{"formula": "GaMo₆Ti", "sg": "Amm2, orthorhombic", "xc": "r2SCAN", "ρ [g/cm3]": 9.245, "nearest-neighbor distance averaged over all atoms [Å]": 2.695, "a-axis length [Å]": 3.176, "b-axis lattice constant [Å]": 8.875, "cell length c [Å]": 8.836, "mean distance d_avg of the 14 nearest atoms from the Mo site [Å]": 2.901}
{"formula": "Ca8Cd3Ag", "sg": "P422", "xc": "r2SCAN", "ρ [g/cm3]": 3.196, "nearest-neighbor distance averaged over all atoms [Å]": 3.280, "a-axis length [Å]": 7.663, "cell length c [Å]": 6.776, "mean distance d_avg of the 10 nearest atoms from the Cd site [Å]": 3.328}
{"formula": "MgTe₃Zn₂", "sg": "P3m1, trigonal", "xc": "HSE06", "ρ [g/cm3]": 4.872, "nearest-neighbor distance averaged over all atoms [Å]": 2.681, "a-axis length [Å]": 4.412, "cell length c [Å]": 10.87, "mean distance d_avg of the 4 nearest atoms from the Mg site [Å]": 2.762}
{"formula": "ordered KBr₀.₇₅Cl₀.₂₅", "sg": "Imm2, orthorhombic", "xc": "r2SCAN", "ρ [g/cm3]": 2.070, "nearest-neighbor distance averaged over all atoms [Å]": 3.181, "a-axis length [Å]": 5.545, "b-axis lattice constant [Å]": 12.96, "cell length c [Å]": 9.635, "average distance d_avg from Cl to the 5 nearest atoms [Å]": 3.163}
{"formula": "As₂CrZr", "sg": "P3̄m1, trigonal", "xc": "r2SCAN", "ρ [g/cm3]": 6.480, "nearest-neighbor distance averaged over all atoms [Å]": 2.615, "a-axis length [Å]": 3.720, "cell length c [Å]": 6.265, "mean distance d_avg of the 8 nearest atoms from the Zr site [Å]": 2.849}
{"formula": "CaTaNbO6", "sg": "Cm", "xc": "r2SCAN", "ρ [g/cm3]": 5.495, "nearest-neighbor distance averaged over all atoms [Å]": 1.917, "a-axis length [Å]": 9.984, "b-axis lattice constant [Å]": 3.817, "cell length c [Å]": 7.233, "angle β between the conventional lattice vectors a and c [degrees]": 116.0}
{"formula": "CHf₂N₅V₄", "sg": "P3m1, trigonal", "xc": "r2SCAN", "ρ [g/cm3]": 9.144, "nearest-neighbor distance averaged over all atoms [Å]": 2.104, "a-axis length [Å]": 3.038, "cell length c [Å]": 14.60, "mean distance d_avg of the 6 nearest atoms from the V site [Å]": 2.095}
{"formula": "AgNiTe", "sg": "F4̄3m, cubic", "xc": "r2SCAN", "ρ [g/cm3]": 8.594, "nearest-neighbor distance averaged over all atoms [Å]": 2.643, "a-axis length [Å]": 6.103, "mean distance d_avg of the 4 nearest atoms from the Ag site [Å]": 2.643}
{"formula": "C₂Sc₃Y", "sg": "R3̄m, rhombohedral", "xc": "r2SCAN", "ρ [g/cm3]": 3.589, "nearest-neighbor distance averaged over all atoms [Å]": 2.317, "a-axis length [Å]": 6.814, "cell length c [Å]": 17.11, "average distance d_avg from Y to the 3 nearest atoms [Å]": 2.452, "average distance d_avg from Sc to the 3 nearest atoms [Å]": 2.298}
{"formula": "MgSnO3", "sg": "R-3c", "xc": "PBEsol", "ρ [g/cm3]": 5.507, "nearest-neighbor distance averaged over all atoms [Å]": 1.981, "a-axis length [Å]": 5.373, "cell length c [Å]": 13.82, "mean distance d_avg of the 3 nearest atoms from the Mg site [Å]": 1.960}
{"formula": "CdCu₂SSnTe₃", "sg": "Cm, monoclinic", "xc": "r2SCAN", "ρ [g/cm3]": 5.781, "nearest-neighbor distance averaged over all atoms [Å]": 2.470, "a-axis length [Å]": 8.593, "b-axis lattice constant [Å]": 8.616, "cell length c [Å]": 7.340, "angle β between the conventional lattice vectors a and c [degrees]": 125.2}
{"formula": "BiS₄Sb₃Se₂", "sg": "Cm, monoclinic", "xc": "r2SCAN+D3(BJ)", "ρ [g/cm3]": 5.477, "nearest-neighbor distance averaged over all atoms [Å]": 2.661, "a-axis length [Å]": 18.98, "b-axis lattice constant [Å]": 3.952, "cell length c [Å]": 7.005, "angle β between the conventional lattice vectors a and c [degrees]": 96.88}